At the the mean of r²SCAN and BEEF-vdW level, oxygen adsorbed on +2.7%-strained Cu(111) with a subsurface Pd layer (remark: a layer is far from its own lattice) shows a O adsorption energy at 1/4 ML of -1.88 eV, a O adsorption energy from 1/4 to 1/2 ML of -0.57 eV and an energy of swapping the top two layers under oxygen of 0.46 eV/atom.

At the r²SCAN (our DFT code, on a learned potential's structure, mesh ang: 32) level, a (20-21) grain boundary in Ru with S in hole 1 and O for its roomy atom shows a segregation energy per defect of -1.59 eV and a boundary energy of -1.10 J/m².

According to r²SCAN (VASP, free layers: 2, layers: 4), oxygen on a monolayer of Pt on Pt on Pd(111) has a O adsorption energy at 1/4 ML of -1.19 eV.

According to HSE06 + spin-orbit coupling, substitutional P on Ge site 20 (7 Ti and 1 Si neighbors) in the amorphous Ti0.50(Si,Ge)0.50 contact film on Si0.5Ge0.5 (wide sample 3) has a segregation energy from the bulk of -1.42 eV and a shift of the electron barrier of 0.029 eV.

At the HSE06 + spin-orbit coupling level, P substituting for Si in plane 3 (site 4, 4 Si neighbors) at the a-Ti0.50Si0.50/Si interface, sample 14 shows a segregation energy from the bulk of -0.91 eV and a shift of the electron barrier of -0.108 eV.

According to r2SCAN meta-GGA, a (10-11) grain boundary in Ru with B at interstitial site 1, in a 2-fold supercell has an excess volume of 0.329 Å and a specific resistance of 0.544 fΩ m².

According to r²SCAN (our DFT code, on a learned potential's structure, lead ang: 30, mesh ang: 28, transmission mesh ang: 130), Mo Σ11(332) GB + V_Mo (tight site) has a specific resistance of 0.822 fΩ m².

According to r²SCAN (VASP, relaxed), B substituting for Si in the amorphous Ti0.50(Si,Ge)0.50 contact film on Si0.5Ge0.5 (site 4 with 3 Ti, 1 Ge and 2 Si neighbors, wide sample 9) has a segregation energy from the bulk of -0.22 eV, a shift of the electron barrier of 0.057 eV and a volume added by the dopant of -6.55 Å³.